zeta′-Ag2Ga by GGA-PBEsol -> Fermi-level density of states 0.291 states/eV per atom
WNbVSi6 (P2) by SevenNet-l3i5 (machine-learned potential) -> formation enthalpy -0.42 eV/atom
tetragonal Zn2HgSeTe2 (I-4m2, tetragonal) by GGA-PBEsol -> calculated density 6.565 g cm⁻³, avg. NN distance r_NN 2.590 Å, cell parameter a 4.301 Å, lattice parameter c 18.20 Å, mean distance between the zinc site and the 4 closest atoms 2.562 Å
rhombohedral Bi2FeAlO6 (R3, rhombohedral) by LDA (remark: not the ground state; doubtful: it includes the strain energy of another functional's geometry) -> formation enthalpy -1.90 eV/atom